Simulation summary

CoCuAl2 in Fm-3m
functional: MACE-MPA-0 (machine-learned potential)
remark: without LO-TO splitting
top zone-centre optical mode: 316 cm⁻¹

NaMoC3 in Pm-3m
functional: PET-MAD-S 1.6 (machine-learned potential)
remark: without LO-TO splitting
top zone-centre optical mode: 488 cm⁻¹